## La2PtZn (P21/m)
r2SCAN meta-GGA results
stiffness coefficient c46: 0.3 GPa